With DFT-r2SCAN, we obtain for Co3In on amorphous HfO2 (remark: a learned potential made the glass; this method failed a lab check: effective work function on HfO₂) an effective gate work function φm,eff of 4.028 eV.

Calculations on cubic potassium oxide (111) with a CrB-type nickel monoboride (110) overlayer with r2SCAN+rVV10 with HSE06 band edges (remark: this method failed a lab check: a barrier's change between two metals on one substrate) yield a φBn of 2.54 eV and a φBp of 0.68 eV.

With DFT-r2SCAN, we obtain for the largely disordered HfRu–alumina interface, with 7 O/nm² at the interface (remark: a learned potential made the glass; this method failed its lab check) an effective gate work function φm,eff of 3.919 eV.

With r2SCAN+rVV10, we obtain for a film of cubic YMg(100) on silica(101) [P4_32_12] (remark: this method failed a lab check: work of separation) an ideal work of separation of 2.37 J m-2.

Calculations on a film of cubic lanthanum monosulfide (100) on silicon carbide (110) [F-43m] with r2SCAN+rVV10 yield a minimum atom–atom distance between film and substrate of 2.47 Å and an interface dipole Δ of -3.16 eV.

With r2SCAN with hybrid band edges, we obtain for the Ga0.8Al0.2O1.5/monolayer molybdenum ditelluride insulator-semiconductor interface (remark: a learned potential made the glass; this method failed its lab check) an electron tunneling barrier of -0.20 eV and a hole tunneling barrier of 3.839 eV.

Calculations on zirconium nitride (001) with a CuAu(101) overlayer with r2SCAN+rVV10 yield an ideal work of separation of 2.23 J m-2, an interfacial work of adhesion (bounded above by 2γ of the metal) of 2.23 J m-2, a contact angle θ of 54 degrees and an interfacial separation of 2.65 Å.

Calculations on the PdIn/6H-SiC(000-1) contact with DFT-r2SCAN yield an interfacial energy γ of 1.59 J m-2.

Calculations on NbB on ZnO(000-1) with DFT-r2SCAN yield an interfacial energy γ of -0.75 J m-2.

Calculations on the europium/aluminum arsenide (001) contact with r2SCAN with HSE06 band edges (remark: this method failed a lab check: a barrier's change between two contacts on one III–V crystal; this method failed a lab check: a barrier's change between two nitrides or other such compounds on Si or Ge) yield a φBn of 0.41 eV and a φBp of 1.58 eV.

With r2SCAN with HSE06 band edges, we obtain for the pentatantalum trisilicide/silicon(111) contact, with Sb segregation (remark: this method failed its lab check) a φBn of 0.45 eV and a φBp of 0.67 eV.

With DFT-r2SCAN, we obtain for the vanadium diboride/cadmium sulfide (000-1) contact an interfacial energy γ of 0.69 J m-2.

Calculations on 4H-structured silicon carbide (11−20) with a tin(100) overlayer with r2SCAN+rVV10 yield an interfacial separation of 2.27 Å.

Calculations on interfacial La_Co in CoSi2(110)/Si(110) (1.59 x 10^14 cm^-2) with DFT-HSE06 (remark: another sort of site lies lower; a lone dopant may differ; an idealized interface; the same calculation in r2SCAN failed its lab check) yield an n-type SBH of 0.37 eV and a hole barrier height of 0.78 eV.

Calculations on a film of hexagonal tungsten carbide (10-11) on wurtz-stannite copper zinc silicon sulfide (010) with r2SCAN+rVV10 (remark: this method failed a lab check: work of separation) yield an ideal work of separation of 1.84 J m-2.

With r2SCAN+rVV10, we obtain for a film of orthorhombic BaAg2(011) on orthorhombic calcium orthostannate (010) a minimum atom–atom distance between film and substrate of 2.42 Å and an interface dipole Δ of -2.14 eV.